Simulation summary

| compound | space group | case | functional | remark | result |
|---|---|---|---|---|---|
| nickel thallium sulfide (Ni₂TlS₂) | No. 139 | (101) surface, 7.1 Å thick film | r2SCAN | - | DOS near E_F (about ±0.2 eV) 0.862 states/eV per atom |
| TaSTe | No. 160 | two-dimensional crystal, layer count 4 | optB86b-vdW | - | DOS near E_F (about ±0.2 eV) 0.928 states/eV per atom |
| Fe2CoNi | P4/mmm | (110) surface, 8.1 Å film | PBEsol | - | DOS near E_F (about ±0.2 eV) 0.775 states/eV per atom; electron spin polarization in an energy window around E_F -64.65 %; maximum atom-resolved spin moment 2.889 μ_B |
| 1T-TiSe₂ | No. 164 | - | LDA | - | DOS near E_F (about ±0.2 eV) 0.326 states/eV per atom; mean Fermi speed 4.258 10⁵ m/s |
| Ti2HfCN2 | Imm2 | - | LDA | - | DOS near E_F (about ±0.2 eV) 0.376 states/eV per atom |
| Cr-Al compound Cr₂Al | - | (110) thin film, roughly 8 angstroms thick | PBEsol | doubtful | DOS near E_F (about ±0.2 eV) 0.734 states/eV per atom |
| lithium rhodium arsenide (LiRh₂As) | No. 225 | - | LDA | - | DOS near E_F (about ±0.2 eV) 0.582 states/eV per atom; mean Fermi speed 2.708 10⁵ m/s |
| hexagonal close-packed Pt | - | (112̄0) surface, 5.5 Å thick film | PBE | - | DOS near E_F (about ±0.2 eV) 1.838 states/eV per atom |
| lanthanum platinum germanide (LaPtGe) | No. 109 | (110) surface, 4.6 Å thick film | PBEsol | - | DOS near E_F (about ±0.2 eV) 0.578 states/eV per atom |
| calcium nitride (Ca₂N) | No. 166 | - | LDA | - | DOS near E_F (about ±0.2 eV) 0.305 states/eV per atom; mean Fermi speed 4.525 10⁵ m/s |
| Sc-Pb compound Sc₃Pb | No. 139 | - | PBEsol | - | DOS near E_F (about ±0.2 eV) 1.407 states/eV per atom; mean Fermi speed 1.772 10⁵ m/s |
| VO₂(R) | - | (100) surface, 11.3 Å thick film | PBEsol | - | DOS near E_F (about ±0.2 eV) 0.471 states/eV per atom; electron spin polarization in an energy window around E_F 80.64 %; maximum atom-resolved spin moment 1.265 μ_B |
| FeSi-type CrSi | - | (001) surface, 4.5 Å thick film | PBEsol | doubtful | DOS near E_F (about ±0.2 eV) 0.570 states/eV per atom |
| chromium titanium nitride (CrTiN₂) | No. 123 | (110) surface, 8.3 Å thick film | LDA | - | DOS near E_F (about ±0.2 eV) 0.557 states/eV per atom; electron spin polarization in an energy window around E_F 33.78 %; maximum atom-resolved spin moment 2.429 μ_B |
| ruthenium nickel germanide (RuNiGe₂) | No. 4 | (001) surface, 9.5 Å thick film | PBE | - | DOS near E_F (about ±0.2 eV) 0.597 states/eV per atom |
| alpha-ZrSi | No. 62 | (100) surface, 13.9 Å thick film | PBEsol | - | DOS near E_F (about ±0.2 eV) 0.522 states/eV per atom |